r²SCAN predicts that GaZn2Ni3 (P4/mmm) has an intraband plasma frequency of 6.00 eV, a Fermi velocity vF (rms) of 5.92 ×10⁵ m/s, a ρλ of 9.55 ×10⁻¹⁶ Ω m², a lowest plasma frequency ωp of 5.20 eV, a maximum Drude plasma frequency of 7.34 eV and a product of resistivity and electron mean free path along the most favourable axis of 7.84 ×10⁻¹⁶ Ω m².
r²SCAN predicts that Ga2Zn15Ba2 (R-3m) has an imaginary part of the dielectric constant due to interband transitions at 3 eV of 13 and an imaginary part of the dielectric constant due to interband transitions at 5 eV of 3.4.
r2SCAN+U gives V2FeO4 (C2/c) a mean Bader effective charge QB of Fe of 1.44 e, a mean Bader effective charge QB of V of 1.93 e and a mean Bader effective charge QB of O of -1.32 e.
r²SCAN predicts that Pb3Gd (Pm-3m) has a volume-specific absorption cross-section σ_abs/V of a small sphere in H₂O (400–700 nm) of 13 μm²/μm³ and a volume-specific absorption cross-section σ_abs/V of a small sphere in H₂O (700–1350 nm) of 2.9 μm²/μm³.
r2SCAN with spin–orbit coupling predicts that C8H24N4P4 (I41/a) has a valence-band spin splitting of 0.00 meV, a valence-band spin-splitting coefficient α of 0.00 eV Å, a spin-splitting energy ΔE (CB) of 0.00 meV and a spin-splitting coefficient αCB of 0.00 eV Å.
r²SCAN predicts that FeMo3Ta6 (P2_1/m) has a distance between the nearest tantalum and iron atoms of 2.70 angstrom, a distance between the nearest tantalum and molybdenum atoms of 2.71 angstrom and a Ta–Ta nearest-neighbor distance of 2.78 angstrom.
r2SCAN shifted to the HSE06 gap predicts that CaOHAt (C2/m) has a n(589 nm) at 9° from c of 2.02, a refractive index along the b axis at 589 nm of 2.04 and a refractive index nearly perpendicular to (100) at a wavelength of 589 nm of 2.06.
r²SCAN predicts that Hf8Zr3 (R-3m) has a mean Hf Bader volume of 23.2 Å3 and a mean Zr Bader volume of 21.3 Å3.